Computed values

- cubic AuBa₂O₆Y (space group #225): PBEsol Voigt-Reuss-Hill Poisson ratio ν_VRH 0.269, longitudinal wave velocity of the polycrystalline aggregate 5.725 km/s, vt (polycrystal) 3.221 km/s, Debye temperature from elastic constants 438.0 K
- tetragonal Ba₂O₄V (space group #139): r2SCAN+rVV10 near-Fermi-level density of states (DOS, window half-width ≈ 0.2 eV) 0.225 states/eV per atom, spin polarisation of the electronic states near the Fermi level 100 %, highest spin magnetic moment among all atomic sites 0.845 μB
- trigonal K₂Mg₂O₇Si₂ (space group #162): LDA wavenumber of the lowest-lying optical phonon at the Brillouin zone centre (negative if imaginary) 136.3 cm^-1
- Bi2O2Se (space group I4/mmm), at 10 GPa: PBEsol bulk modulus B 135 GPa